## BaAgAuF12 (space group Pmm2)
vdW-DF-cx results
remark: doubtful: the cell and its end members may not have kept one structure
mixing energy relative to BaAu2F12 and BaAg2F12 in the P-4m2 structure: -3.949 meV atom⁻¹